{"compound": "Ni3PtGeSi3", "space_group": "Pm", "method": "SevenNet-0 (machine-learned potential)", "GH [GPa]": 35.87, "Young's modulus (Voigt–Reuss–Hill average) [GPa]": 99.60, "highest Γ-point phonon frequency of the simulation cell [cm⁻¹]": 374.5, "alloy formation enthalpy from the Pm parent compounds Pt4GeSi3 and Ni4GeSi3 [meV per atom]": -5.380}
{"compound": "Ga5P2As3", "space_group": "Imm2", "method": "PET-OMAD-S+D3(BJ) (machine-learned potential)", "GH [GPa]": 40.03, "Young's modulus (Voigt–Reuss–Hill average) [GPa]": 101.9, "Hill-averaged Poisson ratio": 0.273, "theoretical Vickers hardness (Hv, empirical model) [GPa]": 6.044, "isotropic aggregate VP [km/s]": 5.042, "vt (polycrystal) [km/s]": 2.820}
{"compound": "Mg3ZnGe2Si2N8", "space_group": "P1", "method": "PET-OMat-S (machine-learned potential)", "GH [GPa]": 97.73, "Young's modulus (Voigt–Reuss–Hill average) [GPa]": 244.0, "highest Γ-point phonon frequency of the simulation cell [cm⁻¹]": 879.1, "alloy formation enthalpy from the P21 parent compounds Zn2GeSiN4 and Mg2GeSiN4 [meV per atom]": -2.433, "Hill-averaged Poisson ratio": 0.248, "isotropic aggregate VP [km/s]": 8.411}
{"compound": "KNa3Se2", "space_group": "P-4m2", "method": "SevenNet-l3i5+D3(BJ) (machine-learned potential)", "GH [GPa]": 9.90, "Young's modulus (Voigt–Reuss–Hill average) [GPa]": 26.20, "alloy formation enthalpy from the Fm-3m parent compounds K2Se and Na2Se [meV per atom]": 36.69}
{"compound": "Ta2AsP", "space_group": "Pc", "method": "r2SCAN+D3(BJ)", "GH [GPa]": 123.2, "Young's modulus (Voigt–Reuss–Hill average) [GPa]": 308.4, "alloy formation enthalpy from the I41md parent compounds TaAs and TaP [meV per atom]": 18.47, "Hill-averaged Poisson ratio": 0.252, "isotropic aggregate VP [km/s]": 5.583, "vt (polycrystal) [km/s]": 3.216}
{"compound": "CoNiGeSi", "space_group": "P21/m", "method": "SevenNet-0 (machine-learned potential)", "GH [GPa]": 32.56, "Young's modulus (Voigt–Reuss–Hill average) [GPa]": 90.84}
{"compound": "CrFeTe2", "space_group": "P-3m1", "method": "SevenNet-l3i5 (machine-learned potential)", "GH [GPa]": 26.16, "Young's modulus (Voigt–Reuss–Hill average) [GPa]": 66.71, "stiffness matrix element C11 [GPa]": 69.54, "stiffness matrix element C12 [GPa]": 23.71, "stiffness matrix element C13 [GPa]": 42.43, "stiffness matrix element C33 [GPa]": 115.9}
{"compound": "In4P2AsSb", "space_group": "Pmm2", "method": "PBE", "remark": "doubtful", "GH [GPa]": 25.50, "Young's modulus (Voigt–Reuss–Hill average) [GPa]": 65.27, "Hill-averaged Poisson ratio": 0.280, "theoretical Vickers hardness (Hv, empirical model) [GPa]": 3.850, "isotropic aggregate VP [km/s]": 4.068, "vt (polycrystal) [km/s]": 2.250}